At the DD-PBE0 on r2SCAN geometries level, a single Zn interstitial in amorphous sp² BN (charge q = +1, EF − E_VBM = Eg/2, mean of the per-cell minimum-energy sites) (remark: not checked against measurements; the glass is a bond-switching model; the glass settled further in some cells) shows a solution energy (atomic Zn reference) of -0.45 eV. According to RPBE on r2SCAN geometries, Ni-site In in orthorhombic NiSi (Pnma, orthorhombic) (remark: not checked against measurements) has a dissolution energy of In with elemental bulk In and Ni as reference states of 3.90 eV. According to PBEsol on rescaled r2SCAN geometries, a Cl interstitial in cubic Mo (Im-3m, cubic) (lowest-energy site, Cl referenced to gas-phase Cl2) (remark: not checked against measurements) has a solution energy without ZPE correction of 5.78 eV and a ZPE-corrected solution energy (ZPE from r2SCAN) of 5.84 eV. According to r2SCAN+rVV10, one H2 molecule in Si42C10O64 model of amorphous silicon oxycarbide containing 9 at.% carbon and no hydrogen (at one cell's lowest site, centred 3 Å from the nearest atom of the undisturbed glass, closest contacts H to O 2.71 Å and H to O 2.94 Å) (remark: not checked against measurements; the glass is a bond-switching model) has an incorporation energy E_inc (free-gas reference, negative means bound) of -0.13 eV and a ΔZPE of dissolution of 0.06 eV. At the PBEsol on rescaled r2SCAN geometries level, a N interstitial in tetragonal TiAl3 (I4/mmm, tetragonal) (energetically preferred site, N with 4 Al and 2 Ti neighbors, referenced to N2 gas) (remark: not checked against measurements) shows a solution energy without ZPE correction of -1.09 eV and a ZPE-corrected solution energy (ZPE from r2SCAN) of -1.08 eV. According to PBEsol on rescaled r2SCAN geometries, interstitial F in TiAlN2 (I41/amd) (most stable site, F takes a site of N and pushes that atom out, F next to 2 Al and 3 Ti and 1 N, host N displaced off the lattice sites, F taken from HF with release of H2) (remark: not checked against measurements) has a solution energy without ZPE correction of 4.69 eV and a ZPE-corrected solution energy (ZPE from r2SCAN) of 4.65 eV. According to r2SCAN meta-GGA, interstitial Mg in organosilicate glass (SiCOH) with a CH3/Si ratio of 2/3 (charge q = +2, EF − E_VBM = Eg/2, mean of the per-cell minimum-energy sites) (remark: not checked against measurements; the glass is a bond-switching model) has a solution energy relative to bulk Mg of 0.46 eV and a solution energy (atomic Mg reference) of -1.25 eV. According to PBEsol on r2SCAN geometries, an extra Hf atom in amorphous Ru50Ta50 (relaxed from the largest voids, mean over sites) (remark: not checked against measurements; a learned potential made the glass) has a solution energy relative to bulk Hf of 0.05 eV. At the r2SCAN meta-GGA level, Al-site Li in cubic NiAl (Pm-3m, cubic) (element-rich limits at μi = μi(pure element) or where a vacancy formation energy reaches zero, other compounds neglected) (remark: not checked against measurements) shows a Li impurity formation energy in the Ni-rich limit, referenced to bulk Li of -0.23 eV and a Li impurity formation energy in the Al-rich limit, referenced to bulk Li of 0.83 eV. At the r2SCAN+rVV10 on r2SCAN geometries level, a single interstitial Pb atom in a-SiO2 (charge q = +2, EF − E_VBM = Eg/2, mean of the per-cell minimum-energy sites) (remark: not checked against measurements; a learned potential made the glass) shows a solution energy relative to bulk Pb of 1.95 eV and a solution energy (atomic Pb reference) of -1.15 eV. According to r2SCAN+rVV10, one HCl molecule in amorphous SiO2 network (at the minimum-energy site of one simulation cell, centre 3.35 Å from the closest atom of the guest-free glass, closest contact H···O = 2.17 Å) (remark: not checked against measurements; a learned potential made the glass) has an incorporation energy E_inc (free-gas reference, negative means bound) of -0.42 eV and a ΔZPE of dissolution of 0.04 eV. According to r2SCAN meta-GGA, an extra Ag atom in amorphous Ta36Si14N50 (relaxed from the largest voids, mean over sites) (remark: not checked against measurements; a learned potential made the glass; the glass settled further at some sites) has a solution energy relative to bulk Ag of 1.58 eV.